Computed values

r2SCAN+rVV10 gives the band of the C-O stretch of O bonded to C and two Mo (the 2nd highest in wavenumber of 3 such; one mode per cell) at the reacting site after the step Ru(dmbd)(CO)3 → Ru(dmbd)(CO)2* + CO* (dmbd = 2,3-dimethylbutadiene) on clean Mo(110) (1.1 nm² cell) (remark: such values missed their lab check in r2SCAN+rVV10; the product may have lower forms) a harmonic wavenumber of 1153 cm-1 and a harmonic wavenumber with D in place of H of 1153 cm-1.
DFT-PBEsol predicts that the band of the Si-O stretch of O bonded to Hf and Si (mixed with the Hf-O stretch of O bonded to Hf and Si; motion of the slab's own bonds; one mode per cell) at the reacting site after the step O-Hf(C5H5)(OH)2* + H2O → O-Hf(OH)3* + CpH (earlier: HfCp(NMe2)3 binds at O-H and loses NMe2 as HNMe2, then H2O replaces the grafted group's NMe2 with OH, releasing HNMe2 (twice)) on Q³ α-cristobalite SiO2(101) surface (4.9 SiOH nm⁻²) (1.6 nm² cell) (remark: such values missed their lab check in r2SCAN+rVV10; the product may have lower forms) has a harmonic wavenumber of 1038 cm-1.
PBEsol at r2SCAN's lattice predicts that a N–N defect pair (N_C–N_i) in 4H-carborundum [P6_3mc] (4H polytype, charge +1, Cs symmetry, local vibrational mode: the 2nd highest of 5) has a harmonic wavenumber of 1048 cm-1.
r2SCAN+rVV10 predicts that the band of the bend of OH bonded to Ga and In (the highest in wavenumber of 3 such; one mode per cell) at the reacting site after the step O-H* + AlMe3 → O-AlMe2* + CH4 on amorphous InGaZnO4 with 6.9 OH per nm² (1.2 nm² cell) (remark: such values missed their lab check in r2SCAN+rVV10; one small patch, and a learned potential made the glass; the product may have lower forms) has a harmonic wavenumber of 1034 cm-1 and a harmonic wavenumber with D in place of H of 766 cm-1.